Calculated properties

1. amorphous mixed oxide of indium, gallium and zinc in the atomic proportions 4:2:3, Ga atom (bonded to 4 O; 2.56 Å from the defect) at an O vacancy (charge +2; the missing O was bonded to 1 In, 1 Ga and 2 Zn; nearest metals Zn at 2.1 Å, In at 2.5 Å, Ga at 2.6 Å, Zn at 2.7 Å and Zn at 3.5 Å): HSE06 on r2SCAN geometries (remark: such values missed their lab check; a learned potential made the glass; includes a lasting rearrangement of the glass) ⁷¹Ga quadrupolar coupling constant C_Q 27.3 MHz
2. amorphous InGaZnO4, Ga atom (bonded to 5 O; 3.89 Å from the defect) at an O vacancy holding one H (charge +1; as H on metal; the missing O was bonded to 2 In and 1 Zn; nearest metals In at 2.1 Å, In at 2.1 Å, Zn at 2.3 Å, Ga at 2.9 Å and Zn at 3.1 Å): r²SCAN (remark: such values missed their lab check; a learned potential made the glass; the structure isn't a minimum in HSE06) ⁷¹Ga quadrupolar coupling constant C_Q 14.1 MHz, η (EFG) 0.32
3. amorphous Ga2O3, Ga atom (bonded to 5 O; 3.35 Å from the defect) at an O vacancy holding one H (charge -1; as H on metal; the missing O was bonded to 3 Ga; nearest metals Ga at 1.7 Å, Ga at 1.9 Å, Ga at 2.2 Å, Ga at 2.7 Å and Ga at 3.2 Å): HSE06 on r2SCAN geometries (remark: such values missed their lab check; a learned potential made the glass; metals trap two of the electrons, and in HSE06 such forms are almost never as stable as charge +1) ⁷¹Ga quadrupolar coupling constant C_Q 26.0 MHz
4. amorphous mixed oxide of indium, gallium and zinc in the atomic proportions 2:1:2, Ga atom (bonded to 5 O at 1.84 to 2.28 Å), quenched sample no. 4, free of defects: LAK on r2SCAN geometries (remark: such values missed their lab check; a learned potential made the glass) ⁷¹Ga quadrupolar coupling constant C_Q -22.1 MHz
5. amorphous Ga-Zn oxide (Ga:Zn = 1:1), Ga atom (with a share of the trapped electrons; neighbours O at 1.93, 1.94 and 1.95 Å; nearest metal Zn at 2.51 Å; 1.57 Å from the defect) at an O vacancy (charge 0; the missing O was bonded to 2 Ga and 1 Zn; nearest metals Zn at 1.6 Å, Ga at 1.6 Å, Ga at 2.7 Å, Zn at 3.7 Å and Ga at 3.7 Å): r²SCAN (remark: such values missed their lab check; a learned potential made the glass) ⁷¹Ga quadrupolar coupling constant C_Q -23.4 MHz, η (EFG) 0.26
6. Ga-Zn-O in the amorphous phase (Ga:Zn at. ratio 1:2), Ga atom (bonded to 4 O; 3.05 Å from the defect) at an O vacancy holding one H (charge -1; as H on metal; the missing O was bonded to 1 Ga and 3 Zn; nearest metals Zn at 1.5 Å, Zn at 1.6 Å, Zn at 1.8 Å, Zn at 2.0 Å and Zn at 3.3 Å): LAK on r2SCAN geometries (remark: such values missed their lab check; a learned potential made the glass; metals trap two of the electrons, and in HSE06 such forms are almost never as stable as charge +1) ⁷¹Ga quadrupolar coupling constant C_Q 17.4 MHz
7. amorphous mixed oxide of indium, gallium and zinc in the atomic proportions 1:3:2, Ga atom (bonded to 5 O at 1.89 to 2.03 Å), quenched sample no. 1, free of defects: LAK on r2SCAN geometries (remark: such values missed their lab check; a learned potential made the glass; the sign means little, as η is near 1) ⁷¹Ga quadrupolar coupling constant C_Q 13.9 MHz
8. In-Ga-O in the amorphous phase (In:Ga at. ratio 1:5), Ga atom (bonded to 4 O; 3.14 Å from the defect) at interstitial H (charge -1; as H on metal; nearest metals Ga at 1.7 Å, In at 2.3 Å, Ga at 2.5 Å, In at 2.8 Å and In at 3.1 Å): LAK on r2SCAN geometries (remark: such values missed their lab check; a learned potential made the glass; usually not the lowest form at this charge) ⁷¹Ga quadrupolar coupling constant C_Q 25.7 MHz
9. Ga-Zn-O in the amorphous phase (Ga:Zn at. ratio 5:1), Ga atom (bonded to 5 O; 3.89 Å from the defect) at an O vacancy holding one H (charge -1; as H on metal; the missing O was bonded to 2 Ga and 2 Zn; nearest metals Ga at 1.4 Å, Ga at 1.7 Å, Ga at 2.1 Å, Ga at 3.0 Å and Ga at 3.6 Å): r²SCAN (remark: such values missed their lab check; a learned potential made the glass; metals trap two of the electrons, and in HSE06 such forms are almost never as stable as charge +1) ⁷¹Ga quadrupolar coupling constant C_Q 13.6 MHz, η (EFG) 0.74
10. amorphous mixed oxide of indium, gallium and zinc in the atomic proportions 2:3:1, Ga atom (neighbours O at 1.92, 1.97, 2.00, 2.00 and 2.05 Å; H at 1.78 Å; nearest metal In at 3.01 Å; 1.78 Å from the defect) at interstitial H (charge -1; as H on metal; nearest metals Ga at 1.8 Å, In at 2.0 Å, Ga at 2.8 Å, Ga at 3.0 Å and Ga at 3.2 Å): r²SCAN (remark: such values missed their lab check; a learned potential made the glass; usually not the lowest form at this charge) ⁷¹Ga quadrupolar coupling constant C_Q -10.0 MHz, η (EFG) 0.39
11. In-Ga-O in the amorphous phase (In:Ga at. ratio 1:2), Ga atom (bonded to 5 O; to 4 O without the defect; 2.71 Å from the defect) at interstitial H (charge +1; as a hydroxyl; nearest metals Ga at 2.3 Å, In at 2.5 Å, In at 2.5 Å, Ga at 2.7 Å and Ga at 2.9 Å): r²SCAN (remark: such values missed their lab check; a learned potential made the glass) ⁷¹Ga quadrupolar coupling constant C_Q -18.3 MHz, η (EFG) 0.21
12. In-Ga-O in the amorphous phase (In:Ga at. ratio 3:1), Ga atom (bonded to 4 O; to 5 O without the defect; 2.50 Å from the defect) at an O vacancy holding one H (charge -1; as H on metal; the missing O was bonded to 2 In and 2 Ga; nearest metals Ga at 2.0 Å, In at 2.2 Å, In at 2.4 Å, Ga at 2.5 Å and Ga at 3.3 Å): r²SCAN (remark: such values missed their lab check; a learned potential made the glass; it may ionize in a larger cell; metals trap two of the electrons, and in HSE06 such forms are almost never as stable as charge +1; includes a lasting rearrangement of the glass) ⁷¹Ga quadrupolar coupling constant C_Q -12.2 MHz, η (EFG) 0.12
13. amorphous mixed oxide of indium, gallium and zinc in the atomic proportions 1:1:2, Ga atom (bonded to 4 O; 3.64 Å from the defect) at interstitial H (charge +1; as a hydroxyl; nearest metals In at 2.5 Å, Zn at 2.5 Å, In at 2.7 Å, In at 2.7 Å and Zn at 2.7 Å): r²SCAN (remark: such values missed their lab check; a learned potential made the glass) ⁷¹Ga quadrupolar coupling constant C_Q 17.8 MHz, η (EFG) 0.62
14. amorphous In-Ga-Zn oxide (In:Ga:Zn = 1:2:1), Ga atom (bonded to 4 O; 3.63 Å from the defect) at an O vacancy (charge +2; the missing O was bonded to 2 In and 1 Ga; nearest metals Ga at 2.0 Å, In at 2.0 Å, In at 2.9 Å, In at 3.4 Å and Ga at 3.5 Å): r²SCAN (remark: such values missed their lab check; a learned potential made the glass; includes a lasting rearrangement of the glass) ⁷¹Ga quadrupolar coupling constant C_Q 13.7 MHz, η (EFG) 0.17
15. amorphous mixed oxide of indium, gallium and zinc in the atomic proportions 1:4:1, Ga atom (bonded to 4 O at 1.84 to 1.89 Å) (the higher in coupling of 2 such), quenched sample no. 2, free of defects: r²SCAN (remark: such values missed their lab check; a learned potential made the glass) ⁷¹Ga quadrupolar coupling constant C_Q -15.3 MHz, η (EFG) 0.40
16. amorphous mixed oxide of indium, gallium and zinc in the atomic proportions 1:3:6, Ga atom (bonded to 4 O; 3.86 Å from the defect) at an O vacancy holding one H (charge +1; as H on metal; the missing O was bonded to 1 Ga and 3 Zn; nearest metals Ga at 1.7 Å, Zn at 2.1 Å, Zn at 2.4 Å, Zn at 2.8 Å and Zn at 3.3 Å): r²SCAN (remark: such values missed their lab check; a learned potential made the glass) ⁷¹Ga quadrupolar coupling constant C_Q 15.8 MHz, η (EFG) 0.28
17. In-Ga-O in the amorphous phase (In:Ga at. ratio 2:1), Ga atom (bonded to 5 O; 2.93 Å from the defect) at interstitial H (charge +1; as a hydroxyl; nearest metals In at 2.4 Å, In at 2.6 Å, In at 2.7 Å, In at 2.7 Å and Ga at 2.9 Å): HSE06 on r2SCAN geometries (remark: such values missed their lab check; a learned potential made the glass) ⁷¹Ga quadrupolar coupling constant C_Q 12.5 MHz
18. amorphous mixed oxide of indium, gallium and zinc in the atomic proportions 4:1:1, Ga atom (bonded to 5 O at 1.85 to 2.05 Å), quenched sample no. 4, free of defects: LAK on r2SCAN geometries (remark: such values missed their lab check; a learned potential made the glass; the sign means little, as η is near 1) ⁷¹Ga quadrupolar coupling constant C_Q 14.2 MHz
19. In-Ga-O in the amorphous phase (In:Ga at. ratio 1:1), Ga atom (bonded to 4 O; 3.60 Å from the defect) at an O vacancy holding one H (charge +1; as H on metal; the missing O was bonded to 2 In and 1 Ga; nearest metals Ga at 1.7 Å, In at 2.1 Å, In at 2.8 Å, Ga at 3.1 Å and Ga at 3.2 Å): r²SCAN (remark: such values missed their lab check; a learned potential made the glass) ⁷¹Ga quadrupolar coupling constant C_Q -19.5 MHz, η (EFG) 0.79